{"compound": "AgCd₂AlS₄(110) slab", "space_group": "Pmn2₁, No. 31", "system": "against: CdS", "method": "band alignment in DD-RSH-CAM (as a correction to r²SCAN)", "barrier for electrons from CdS by DD-RSH-CAM [eV]": 0.41, "barrier for holes from CdS by DD-RSH-CAM [eV]": 0.10, "limiting barrier from CdS by DD-RSH-CAM [eV]": 0.10}